DFT results

Compound  Symmetry  Case  Theory  Remark  Result  experimental value
BeMg4Se5  #82  -  PBEsol+D3(BJ)  -  calculated lowest direct band-gap energy E_dir 2.525 eV  -
AgGaTe2  #122  -2.25% strain along the [110] axis, no transverse cell relaxation  hybrid DFT (HSE06)  -  calculated lowest direct band-gap energy E_dir 1.278 eV; strain energy 3.716 meV atom⁻¹; uniaxial stress σ (positive in tension) -1.739 GPa  unstrained AgGaTe2 (chalcopyrite, I-42d): band gap 1.32 eV (300 K)
γ′-GaSe  #166  (0001)-plane biaxial strain: -3%  HSEsol  -  calculated lowest direct band-gap energy E_dir 2.436 eV  unstrained GaSe (ε, P-6m2): smallest direct gap 2.13 eV (single crystal, 4.2 K, magneto-optical absorption)
H2SO4  #15  -  DD-r²SCANH  -  calculated lowest direct band-gap energy E_dir 11.77 eV  -
Ba4PbO5  I4  +3% biaxial strain in the (001) plane, other dimensions held  SCAN+rVV10  -  calculated lowest direct band-gap energy E_dir 3.106 eV  -
Rb3TaSeTe3  #160  fixed K3TaSeTe3 cell  hybrid DFT (HSE06)  -  calculated lowest direct band-gap energy E_dir 2.093 eV  -
ordered Sc0.5In0.5N  #141  (001)-plane biaxial strain: +0.75%  MGGAC  -  calculated lowest direct band-gap energy E_dir 2.549 eV  -
Sr3Bi2Se6  #166  -1.5% strain along the [1-100] axis, no transverse cell relaxation  DFT (LDA)  -  calculated lowest direct band-gap energy E_dir 0.594 eV  -
Na2GaAlO4  I-4  -  DFT-PBEsol  -  calculated lowest direct band-gap energy E_dir 3.608 eV  -
Al2B3N5  #44  P = 9 GPa  hybrid DFT (HSE06)  -  calculated lowest direct band-gap energy E_dir 4.621 eV  -
MgZrIrIn  F-43m  -  hybrid DFT (HSE06)  -  calculated lowest direct band-gap energy E_dir 1.873 eV; direction-averaged hole mass mh (harmonic mean) 0.522 m0; G_Hill 58.61 GPa; modulus of elasticity (Hill average) 154.9 GPa; c11 178.0 GPa; c12 127.7 GPa  -
In5GaAs6  #21  fixed In5GaSb6 cell  PBE0  doubtful: the k-mesh, or the interpolation on it, may be too coarse  calculated lowest direct band-gap energy E_dir 0.596 eV  -
MgPbZnSe3  P3m1  on the lattice of MgHgZnSe3  r²SCANh  -  calculated lowest direct band-gap energy E_dir 1.935 eV  -
ZrSn2S4Se2  #156  P = 1 GPa  HSE06+D3(BJ)  -  calculated lowest direct band-gap energy E_dir 1.803 eV  -
Ga3AlAs3Sb  R3m  +1.2% shear strain between [0001] and [1-100]  DFT (r2SCAN)  -  calculated lowest direct band-gap energy E_dir 0.315 eV  -
SnPS3  R-3  -3% uniaxial strain along [11-20]  DFT (r2SCAN)  doubtful: the cells may differ in a second way, such as a distortion that only some of them made, so their differences needn't come from the stated change  calculated lowest direct band-gap energy E_dir 1.845 eV  -